bare rutile SnO2(110), ligand transfer O* + Hhfac → O-H* + hfac*, which hands hfac to a top Sn atom (originally bonded to 5 O), 1.29 nm² cell | rev-vdW-DF2//r2SCAN+rVV10 (remark: not checked against measurements; sensitive to the slab's thickness) | adsorption energy before reaction (negative if bound): -1.24 eV | reaction energy (from the separated reactants to the product): -2.51 eV
amorphous ternary oxide containing indium and gallium in a mole ratio of 3 to 1, O atom (neighbours In at 2.07 Å (which has 6 O), In at 2.07 Å (5 O), In at 2.11 Å (6 O)), sample 4, generated by quenching, no defect introduced, smeared by 1 eV, energy axis anchored to the peak position measured for ZnO | r2SCAN with a full core hole (remark: such values missed their lab check; a learned potential made the glass) | onset of the O K-edge absorption (where the cross-section reaches 0.25 Mb): 531.57 eV | centroid of the O K-edge absorption (over 528 to 548 eV): 538.26 eV | peak energy of the O K-edge absorption (1st of 2 peaks): 533.6 eV | peak energy of the O K-edge absorption (2nd of 2 peaks): 538.5 eV